First-principles data

| Crystal | Symmetry | System | Method | Remark | Result |
|---|---|---|---|---|---|
| orthorhombic inverse perovskite OSiSr₃ | - | -1.2% biaxial strain in the (001) plane | GGA-PBEsol | - | elastic strain energy 2.260 meV per atom; average in-plane stress (tensile positive) -1.193 GPa |
| PbSeSnTe | Pmm2, No. 25 | +2.4% biaxial strain in the (001) plane | GGA-PBEsol | - | elastic strain energy 9.118 meV per atom; average in-plane stress (tensile positive) 2.027 GPa |
| Ge₄Ni₄Zr₃ | Immm, No. 71 | +2.4% biaxial strain in the (001) plane | SevenNet-l3i5 (machine-learned potential) | - | elastic strain energy 14.00 meV per atom; average in-plane stress (tensile positive) 5.873 GPa |
| La₄NiO₈ | Cmmm, No. 65 | -0.5% uniaxial strain along [001] | GGA-PBEsol | - | elastic strain energy 0.174 meV per atom; σ_uniaxial (tensile > 0) -0.749 GPa |
| 2H-CrCuO₂ | - | +1.5% biaxial strain in the (0001) plane | MACE-MPA-0 (machine-learned potential) | - | elastic strain energy 3.627 meV per atom; average in-plane stress (tensile positive) 3.298 GPa |
| As₃GaIn₄Sb₂ | Cm, No. 8 | -0.5% biaxial strain in the (100) plane | MACE-MPA-0 (machine-learned potential) | - | elastic strain energy 0.417 meV per atom; average in-plane stress (tensile positive) -0.433 GPa |
| Cu₄GeHg₂Se₈Sn | Amm2, No. 38 | +0.75% shear strain between [010] and [100] | GGA-PBEsol | - | elastic strain energy 0.044 meV per atom; τ_shear 0.089 GPa |
| Pt₂S₃Se₃Sn | P3m1, No. 156 | -2.4% biaxial strain in the (0001) plane, other dimensions held | PET-OMat-S+D3(BJ) (machine-learned potential) | doubtful: it relaxed to a cell whose proportions differ from the given one's by over 8% | elastic strain energy 15.85 meV per atom; average in-plane stress (tensile positive) -5.545 GPa |
| C14H12O8S4 | P-1 | +3.6% uniaxial strain along [100] | PET-OMat-S+D3(BJ) (machine-learned potential) | - | elastic strain energy 0.380 meV per atom; σ_uniaxial (tensile > 0) 0.358 GPa |
| α-As2Te3 | C2/m | +1% uniaxial strain along [001] | rev-vdW-DF2 | - | elastic strain energy 0.307 meV per atom; σ_uniaxial (tensile > 0) 0.365 GPa |
| Sr3Mg2P4 | C2/m | +1% biaxial strain in the (100) plane | vdW-DF2 | - | elastic strain energy 1.525 meV per atom; average in-plane stress (tensile positive) 0.967 GPa |
| CaF2-type NiSi₂ | - | -0.75% biaxial strain in the (001) plane | GFN1-xTB (tight binding) | - | elastic strain energy -0.099 meV per atom; average in-plane stress (tensile positive) 0.038 GPa |
| Br₄Fr₃K | Cmmm, No. 65 | +3% uniaxial strain along [010], other dimensions held | GGA-PBEsol | - | elastic strain energy 3.165 meV per atom; σ_uniaxial (tensile > 0) 0.723 GPa |
| CuFeBi | P4/nmm | +1.6% uniaxial strain along [001], other dimensions held | PET-OMat-S (machine-learned potential) | - | elastic strain energy 0.814 meV per atom; σ_uniaxial (tensile > 0) 0.863 GPa |
| Al₅Cu₃Pt₂ | P4/mmm, No. 123 | +3.6% uniaxial strain along [110] | MACE-MPA-0 (machine-learned potential) | - | elastic strain energy 5.464 meV per atom; σ_uniaxial (tensile > 0) 3.427 GPa |
| Nb₅NiPtTi | Pmm2, No. 25 | -0.75% biaxial strain in the (100) plane | MACE-MPA-0 (machine-learned potential) | - | elastic strain energy 2.225 meV per atom; average in-plane stress (tensile positive) -2.872 GPa |